Within GGA-PBE, Mn5In3B (P63/mcm) is found to have a net magnetization of 1.61 μ_B/atom.
Within r²SCAN, AgAu (R$\bar{3}$m) is found to have a DOS within ~0.2 eV of E$_{F}$ of 0.258 states/eV per atom and an average band velocity magnitude at E$_{F}$ of 14.16 10⁵ m/s.